First-principles data

monoclinic Bi2SbS4Br [C2/m] by r²SCAN+rVV10 => magnitude of e²qQ/h at the Sb site 13.2 MHz, highest Sb NQR frequency 3.50 MHz, main component Vzz of the EFG tensor at Br -18.1 ×10²¹ V/m², ηQ(Br) 0.74, magnitude of e²qQ/h at the Br site 135 MHz, highest Br NQR frequency 73.5 MHz
Ni2Pt8Ge [C2/m] by DFT-r2SCAN => magnitude of e²qQ/h at the Ge site 28.8 MHz, highest Ge NQR frequency 4.44 MHz
orthorhombic TiMn3Ca3SrO12 [Amm2] by r²SCAN+U => magnitude of e²qQ/h at the Ti site 22.8 MHz, highest Ti NQR frequency 4.89 MHz
InGaNpCl6 [P42nm] by r²SCAN+U => magnitude of e²qQ/h at the Ga site 7.49 MHz, highest Ga NQR frequency 4.17 MHz
monoclinic Ti3Hf2ScN6 [C2/m] by DFT-r2SCAN => magnitude of e²qQ/h at the Hf site 59.1 MHz, highest Hf NQR frequency 12.6 MHz
tetragonal Ni4ScP3 [P4/mmm] by DFT-r2SCAN => magnitude of e²qQ/h at the Ni site 6.83 MHz, highest Ni NQR frequency 3.66 MHz
Mg3NiCu2 [Cmmm] by DFT-r2SCAN => magnitude of e²qQ/h at the Cu site 3.58 MHz, highest Cu NQR frequency 1.79 MHz
triclinic C7H17Cl3NOTa [P-1] by r²SCAN+rVV10 => magnitude of e²qQ/h at the Ta site 1795 MHz, highest Ta NQR frequency 350 MHz, main component Vzz of the EFG tensor at O 11.2 ×10²¹ V/m², ηQ(O) 0.11, magnitude of e²qQ/h at the O site 6.91 MHz, highest O NQR frequency 2.07 MHz
orthorhombic MnRb2SiS4 [Fddd] by r²SCAN+rVV10 => magnitude of e²qQ/h at the Mn site 24.4 MHz, highest Mn NQR frequency 7.33 MHz, main component Vzz of the EFG tensor at Si -0.175 ×10²¹ V/m², ηQ(Si) 0.17, main component Vzz of the EFG tensor at S 9.52 ×10²¹ V/m², ηQ(S) 0.53
monoclinic MnAc2NaO6 [P21/c] by r²SCAN+U => magnitude of e²qQ/h at the Mn site 9.73 MHz, highest Mn NQR frequency 2.66 MHz, main component Vzz of the EFG tensor at Ac 12.5 ×10²¹ V/m², ηQ(Ac) 0.62
monoclinic Mg(BF4)2 (magnesium fluoroborate) [C2/m] by r²SCAN+rVV10 => magnitude of e²qQ/h at the B site 0.772 MHz, highest B NQR frequency 0.386 MHz
orthorhombic Pt2ScGe [Cmcm] by DFT-r2SCAN => magnitude of e²qQ/h at the Ge site 23.0 MHz, highest Ge NQR frequency 3.55 MHz
tetragonal Ti5Ge2Sb [I4/mcm] by DFT-r2SCAN => magnitude of e²qQ/h at the Sb site 83.6 MHz, highest Sb NQR frequency 25.1 MHz
BaPtZn2P [I4mm] by DFT-r2SCAN => magnitude of e²qQ/h at the Zn site 9.35 MHz, highest Zn NQR frequency 2.54 MHz, main component Vzz of the EFG tensor at P 2.65 ×10²¹ V/m², ηQ(P) 0.00
monoclinic C5H12ClNO2 [P21] by r²SCAN+rVV10 => magnitude of e²qQ/h at the Cl site 8.03 MHz, highest Cl NQR frequency 4.26 MHz
monoclinic NiSbTe3 [C2/m] by r²SCAN+rVV10 => magnitude of e²qQ/h at the Sb site 152 MHz, highest Sb NQR frequency 43.1 MHz